First-principles data

compound	space group	theory	result
monoclinic Au2PdBa6	#14	r²SCAN	formation energy per atom -0.52 eV/atom
Ca2MgAu3	P-3m1	r²SCAN	mean ε2 over 800–2500 nm (interband only, no Drude term) 38
C10H14B2Cl4CuN2O4	P-1	r²SCAN+rVV10	main component V_zz of the EFG tensor at Cu -13.1 ×10²¹ V/m²; Cu-site field-gradient asymmetry parameter 0.12; Cu quadrupolar coupling magnitude 69.9 MHz; highest-frequency Cu NQR line 35.0 MHz
orthorhombic Fe2ZrGeC	#63	r²SCAN	Zr 4d contribution to N(E_F) in states per eV per Zr atom 0.41; Fe 3d contribution to N(E_F) in states per eV per Fe atom 0.43; Ge 4s contribution to N(E_F) in states per eV per Ge atom 0.009; Ge 4p contribution to N(E_F) in states per eV per Ge atom 0.074; C 2p contribution to N(E_F) in states per eV per C atom 0.079
Y2TiGaN	P4/mmm	r²SCAN	ε″ (interband, 0.5 eV) 22; ε″ (interband, 0.75 eV) 20; ε″ (interband, 1 eV) 18; ε″ (interband, 1.25 eV) 20; ε″ (interband, 1.5 eV) 22; ε″ (interband, 2 eV) 20
hexagonal AuK3Cs2P2	#194	r²SCAN+rVV10 shifted to the HSE06 gap	n_⊥c (λ = 589 nm) 2.49; c-axis refractive index at 589 nm 3.07
Ba2ZnBiP	P21/m	r²SCAN+rVV10 shifted to the HSE06 gap	index of refraction along b at a wavelength of 589 nm 3.86; index of refraction at 589 nm along a principal axis tilted 30° from a 3.57; n(589 nm) at 13° from c 3.58
monoclinic PuTl2Se3	#12	r²SCAN+rVV10	per-atom electron population of the occupied Se(4p) states 4.4; centroid of the occupied Se 4p PDOS (E_VBM = 0) -2.11 eV
Mg14ZrBi	P-6m2	r²SCAN	V/N 22.9 Å³ per atom
ZrMn2Si2	I4/mmm	r²SCAN	density of electronic states at ε_F 0.41 per eV per atom
triclinic PdSeICl	#2	r²SCAN+rVV10	electron effective mass 0.73 m_0
CaLa3Y3	P-1	r²SCAN	formation energy per atom 0.05 eV/atom